Calculated properties

Pd7SbP2 (space group I4/mmm, no. 139) was studied in r2SCAN, where its imaginary part of the interband dielectric function at 3 eV equals 12 and its imaginary part of the interband dielectric function at 5 eV equals 7.4.
Within r2SCAN+rVV10, SrCuBr3 (space group Pna21, no. 33) is found to have an electron occupation of the 3d subshell per copper atom of 9.9, a copper 3d band centre (filled states only, valence band top at zero) of -0.72 eV, an electron occupation of the 4p subshell per bromine atom of 5.7 and a bromine 4p band centre (filled states only, valence band top at zero) of -3.26 eV.